Computed values

Compound & Space group & Case & Theory & Remark & Result & experimental value \\
\hline
Co$_{2}$Cd$_{2}$N & Cmmm & - & DFT (PBE) & not the ground state & average DOS within approximately ±0.4 eV of the Fermi level 1.006 states/eV per atom; max. atomic spin moment m$_{s}$ 0.713 μ_B & - \\
ordered Hf$_{0.5}$Zr$_{0.5}$H$_{2}$ & Imma & - & DFT (PBEsol) & doubtful: the cells may differ in a second way, such as a distortion that only some of them made, so their differences needn't come from the stated change & average DOS within approximately ±0.4 eV of the Fermi level 0.228 states/eV per atom; energy relative to the R-3m ordering -5.671 meV atom⁻¹ & - \\
NiCo$_{9}$Al$_{2}$ & P-3m1 & at 2.5 gigapascals & DFT (PBEsol) & - & average DOS within approximately ±0.4 eV of the Fermi level 1.240 states/eV per atom; spin polarization near the Fermi level -66.49 %; max. atomic spin moment m$_{s}$ 1.767 μ_B & - \\
NbMo$_{3}$N$_{4}$ & P-6m2 & P-6m2 ordered phase, 6% dissimilar pairs & DFT (PBEsol) & - & average DOS within approximately ±0.4 eV of the Fermi level 0.439 states/eV per atom & - \\
Mo3ReS8 & P-6m2 & +2.4% biaxial strain in the (0001) plane & optB88-vdW & doubtful & average DOS within approximately ±0.4 eV of the Fermi level 0.279 states/eV per atom & - \\
Cu3Se2Te & P3m1 & +1% biaxial strain in the (0001) plane & DFT-LDA & - & average DOS within approximately ±0.4 eV of the Fermi level 0.345 states/eV per atom & - \\
NbSiC2 & P3m1 & at 8 GPa & DFT (PBEsol) & doubtful: the average over energy may be far from the value at the Fermi level itself, and can even change the other way & average DOS within approximately ±0.4 eV of the Fermi level 0.259 states/eV per atom & - \\
ordered Hf$_{2}$Al$_{0.5}$Ga$_{0.5}$ & I422 & - & DFT (PBE) & - & average DOS within approximately ±0.4 eV of the Fermi level 0.967 states/eV per atom & - \\
V$_{3}$Sb$_{7}$ & Im-3m & - & DFT-LDA & - & average DOS within approximately ±0.4 eV of the Fermi level 0.912 states/eV per atom & - \\
CoNiO$_{2}$ & Fd-3m & - & PW91 & doubtful & average DOS within approximately ±0.4 eV of the Fermi level 1.169 states/eV per atom & - \\
Zr$_{3}$TiNb$_{2}$N$_{6}$ & Pm & +2% uniaxial deformation along [100] & DFT (PBE) & - & average DOS within approximately ±0.4 eV of the Fermi level 0.388 states/eV per atom; E(ε) − E(0) 4.535 meV atom⁻¹; tension-positive uniaxial stress 6.569 GPa & - \\
simple cubic germanium & Pm-3m & - & DFT (PBEsol) & - & average DOS within approximately ±0.4 eV of the Fermi level 0.480 states/eV per atom & - \\
InB$_{2}$N$_{3}$ & Cm & - & PBE+D3(BJ) & - & average DOS within approximately ±0.4 eV of the Fermi level 0.157 states/eV per atom & - \\
LaIr$_{3}$ & R-3m & at 12 gigapascals & DFT-LDA & - & average DOS within approximately ±0.4 eV of the Fermi level 0.863 states/eV per atom & - \\
TiVO$_{4}$ & I-4m2 & initially of Imm2 symmetry & DFT (PBEsol) & - & average DOS within approximately ±0.4 eV of the Fermi level 0.446 states/eV per atom; spin polarization near the Fermi level 83.60 %; max. atomic spin moment m$_{s}$ 0.711 μ_B; energy difference ΔE with respect to the Pmc21 phase -11.99 meV atom⁻¹ & - \\
TaSi$_{5}$C$_{6}$ & P3m1 & (11-20) plane strained biaxially by -1.6% & DFT (PBEsol) & - & average DOS within approximately ±0.4 eV of the Fermi level 0.179 states/eV per atom; E(ε) − E(0) 9.169 meV atom⁻¹; avg. in-plane stress (+ = tension) -8.436 GPa & - \\
Ta$_{2}$W$_{3}$Ge$_{2}$Si$_{8}$ & Fmm2 & (001) plane strained biaxially by +3% & optB88-vdW & - & average DOS within approximately ±0.4 eV of the Fermi level 0.264 states/eV per atom & - \\
RbW$_{2}$O$_{6}$ & Fd-3m & - & DFT-LDA & doubtful: the average over energy may be far from the value at the Fermi level itself, and can even change the other way & average DOS within approximately ±0.4 eV of the Fermi level 0.503 states/eV per atom & - \\
HfV$_{3}$Si$_{8}$ & Amm2 & +0.75% uniaxial deformation along [001] & DFT (PBE) & - & average DOS within approximately ±0.4 eV of the Fermi level 0.541 states/eV per atom & - \\
CrZrCN & Cm & - & DFT (PBEsol) & - & average DOS within approximately ±0.4 eV of the Fermi level 0.282 states/eV per atom; max. atomic spin moment m$_{s}$ 1.992 μ_B & - \\
MoReS2Se2 & Pm & -2.4% biaxial strain in the (001) plane & PBE+D3(BJ) & - & average DOS within approximately ±0.4 eV of the Fermi level 0.176 states/eV per atom; E(ε) − E(0) 16.12 meV atom⁻¹; avg. in-plane stress (+ = tension) -5.938 GPa & - \\
ZrNbN$_{2}$ & Pmmn & - & rev-vdW-DF2 & - & average DOS within approximately ±0.4 eV of the Fermi level 0.359 states/eV per atom & - \\
W$_{3}$FeB$_{8}$ & P3m1 & - & DFT (PBE) & - & average DOS within approximately ±0.4 eV of the Fermi level 0.295 states/eV per atom; spin polarization near the Fermi level -18.00 %; max. atomic spin moment m$_{s}$ 1.474 μ_B & - \\
WSn$_{3}$Te$_{8}$ & P-6m2 & - & r2SCAN meta-GGA & - & average DOS within approximately ±0.4 eV of the Fermi level 0.531 states/eV per atom & - \\
PbSiCSn & P3m1 & at 1.5 gigapascals & r²SCAN+rVV10 & - & average DOS within approximately ±0.4 eV of the Fermi level 0.316 states/eV per atom & - \\
SnMoSe$_{4}$ & P-3m1 & at 2 gigapascals & PBE+D3(BJ) & - & average DOS within approximately ±0.4 eV of the Fermi level 0.284 states/eV per atom & - \\
SnSi$_{11}$ & C222 & at 6 gigapascals & WC & - & average DOS within approximately ±0.4 eV of the Fermi level 0.356 states/eV per atom & - \\
nickel monoxide (NiO) & P4/nmm & - & DFT-LDA & - & average DOS within approximately ±0.4 eV of the Fermi level 0.846 states/eV per atom; max. atomic spin moment m$_{s}$ 0.000 μ_B & NiO (phase not stated): ordered moment = 1.9 μB (for Ni, antiferromagnetic ordered phase) \\
Ca$_{3}$Ga$_{8}$ & Immm & - & PBE+D3 & - & average DOS within approximately ±0.4 eV of the Fermi level 0.351 states/eV per atom & - \\
Mn2IrPd & C2/m & - & DFT (PBE) & - & average DOS within approximately ±0.4 eV of the Fermi level 0.978 states/eV per atom; max. atomic spin moment m$_{s}$ 3.119 μ_B & - \\
ordered Ta$_{0.5}$Nb$_{0.5}$Co$_{2}$ & R-3m & collinear AFM, moments changing sign from one (11-20) plane to the next & r2SCAN meta-GGA & - & average DOS within approximately ±0.4 eV of the Fermi level 1.187 states/eV per atom; spin polarization near the Fermi level -0.21 %; max. atomic spin moment m$_{s}$ 1.017 μ_B & - \\
Mn$_{3}$CoNi$_{8}$ & P4/mmm & applied [001]–[100] shear of +1.12% & DFT-LDA & - & average DOS within approximately ±0.4 eV of the Fermi level 1.199 states/eV per atom; spin polarization near the Fermi level 30.84 %; max. atomic spin moment m$_{s}$ 2.694 μ_B; E(ε) − E(0) 0.615 meV atom⁻¹; tangential stress 1.760 GPa & - \\